crystal; symmetry; functional; remark; relative total energy (Pbca phase taken as zero) [meV/atom]
TiO2(B); C2/m; MACE-MPA-0 (machine-learned potential); -; -19.91
AgF2; Fm-3m; DFT-LDA; doubtful: it includes the strain energy of another functional's geometry; 124.1
t-HfO2; -; r2SCAN meta-GGA; doubtful: it includes the strain energy of another functional's geometry; 41.23
CdAs; P63mc; PET-MAD-S 1.6 (machine-learned potential); -; 293.5
h-WO3; P6/mmm; r2SCAN meta-GGA; doubtful; 35.00
Rh2O3(II)-type In2O3; -; optB88-vdW; doubtful: it includes the strain energy of another functional's geometry; 4.45
PdS2; P63/mmc; PET-MAD-S 1.6 (machine-learned potential); doubtful: it includes the strain energy of another functional's geometry; 476.4